Compound  Symmetry  Case  Theory  Remark  Result  lab value
Cd5OTe4  I-4m2  -3.6% uniaxial strain along [001]  DFT (PBEsol)  -  harmonic mean of the directional hole effective masses 0.772 m₀; strain energy 2.967 meV/atom; applied uniaxial stress (σ > 0 for tension) -0.892 GPa  -
rock-salt SrO  Fm-3m, #225  +2% biaxial strain parallel to (110)  DFT (PBEsol)  -  harmonic mean of the directional hole effective masses 0.896 m₀; strain energy 7.751 meV/atom; average in-plane stress (tensile positive) 3.618 GPa  -
monoclinic C9H14I6N2O4  P21, #4  -  r²SCAN+D3(BJ)  doubtful  harmonic mean of the directional hole effective masses 3.146 m₀  -
trigonal Ba2GeTe3  P-3m1, #164  -  r2SCAN meta-GGA  doubtful  harmonic mean of the directional hole effective masses 1.776 m₀  -
trigonal Zn3SSe2  P3m1, #156  -  DFT (PBEsol)  -  harmonic mean of the directional hole effective masses 0.290 m₀  -
rhombohedral BiScCl6  R-3, #148  -  r2SCAN meta-GGA  -  harmonic mean of the directional hole effective masses 1.838 m₀; polycrystalline shear modulus in the Voigt-Reuss-Hill approximation 16.46 GPa; modulus of elasticity (Hill average) 40.32 GPa; single-crystal elastic constant C11 42.29 GPa; single-crystal elastic constant C12 8.12 GPa  -
InAl2P2Sb  Cm  -  HSE06 hybrid DFT  doubtful  harmonic mean of the directional hole effective masses 0.244 m₀  -
SnReF6  R-3  on the lattice of PbReF6  vdW-DF  -  harmonic mean of the directional hole effective masses 2.837 m₀; highest spin magnetic moment among all atomic sites 2.223 μ_B  -
YTaN2O  Fmmm  on the lattice of LaTaN2O  mBEEF  -  harmonic mean of the directional hole effective masses 0.404 m₀  -
orthorhombic Mg2AgCl5  Cmcm, #63  -  DFT-LDA  doubtful  harmonic mean of the directional hole effective masses 4.766 m₀  -
LiBi4Nb3O14  C2/c  +3% shear strain between [001] and [010]  DFT-LDA  -  harmonic mean of the directional hole effective masses 1.274 m₀  -
triclinic C5H6N2O5  P-1, #2  -  MS1  -  harmonic mean of the directional hole effective masses 2.239 m₀  -
PbSb2O6  P-31m  -  rMS-RPBEl  -  harmonic mean of the directional hole effective masses 0.658 m₀  -
monoclinic Ag2HgSnSe2Te2  C2, #5  -  mBJ  doubtful: the gap is so narrow that the bands may be inverted  harmonic mean of the directional hole effective masses 0.178 m₀  -
monoclinic ordered InHf0.5Zr0.5F5  Cm, #8  -  DFT (PBEsol)  doubtful  harmonic mean of the directional hole effective masses 1.301 m₀  -
triclinic C20H16Br2  P-1, #2  +1.6% biaxial strain parallel to (001)  r²SCAN+rVV10  doubtful  harmonic mean of the directional hole effective masses 5.247 m₀  -
orthorhombic ordered Mg0.25Zn0.75Se0.5Te0.5  Pmm2, #25  -  optB88-vdW  -  harmonic mean of the directional hole effective masses 0.264 m₀  -
monoclinic CaGe4O9  C2, #5  +1% biaxial strain parallel to (010)  WC  doubtful  harmonic mean of the directional hole effective masses 6.055 m₀  -
monoclinic Bi2TaPO8  P2/c, #13  -  r2SCAN meta-GGA  -  harmonic mean of the directional hole effective masses 1.210 m₀  -
cubic Pb2NbIrO6  Fm-3m, #225  -  DFT (PBEsol)  doubtful  harmonic mean of the directional hole effective masses 1.525 m₀  -
CsCl-type SrSe  -  -  r2SCAN meta-GGA  -  harmonic mean of the directional hole effective masses 0.367 m₀  -
tetragonal CO2  P42/mnm, #136  P = 6 GPa  rVV10  doubtful: two programs disagree under rVV10  harmonic mean of the directional hole effective masses 1.959 m₀  -
orthorhombic ordered Mg0.25Zn0.75S0.5Se0.5  Cmm2, #35  -  r2SCAN meta-GGA  -  harmonic mean of the directional hole effective masses 0.399 m₀  -
hexagonal Ba4Ta2O9  P63/m, #176  -  optPBE-vdW  doubtful  harmonic mean of the directional hole effective masses 3.256 m₀  -
tetragonal ordered Mg0.125Cd0.75Zn0.125S  P-42m, #111  P = 1 GPa  r2SCAN meta-GGA  -  harmonic mean of the directional hole effective masses 0.431 m₀  -
ScCsSe2O8  P-3m1  on the lattice of ScTlSe2O8  HSE06 hybrid DFT  doubtful  harmonic mean of the directional hole effective masses 2.820 m₀  -
rhombohedral Sc2CF2  R-3m, #166  +0.75% shear, axes [11-20] and [0001]  GLLB-SC  doubtful  harmonic mean of the directional hole effective masses 1.224 m₀  -
In2GaSe2S  P3m1  at 1.5 GPa  rev-vdW-DF2  -  harmonic mean of the directional hole effective masses 0.117 m₀  -
monoclinic C10H4Br4N2  Cc, #9  P = 6 GPa  HSE06+D3(BJ)  doubtful  harmonic mean of the directional hole effective masses 2.014 m₀  -
orthorhombic Pb2SnS3  Amm2, #38  uniaxial [001] strain of -1.5%  r²SCAN+rVV10  -  harmonic mean of the directional hole effective masses 0.232 m₀; strain energy 1.117 meV/atom; applied uniaxial stress (σ > 0 for tension) -0.919 GPa  -
trigonal Bi2Se3  P31c, #159  +1% biaxial strain parallel to (10-10)  r2SCAN meta-GGA  doubtful  harmonic mean of the directional hole effective masses 0.568 m₀  unstrained Bi2Se3 (R-3m): hole mass = 0.125 m_e
tetragonal CuPN2  I-42d, #122  uniaxial [001] strain of -2.4%, laterally clamped  r2SCAN meta-GGA  -  harmonic mean of the directional hole effective masses 2.075 m₀; median photon energy hν for optical transitions 8.612 eV; strain energy 6.693 meV/atom; applied uniaxial stress (σ > 0 for tension) -8.844 GPa  -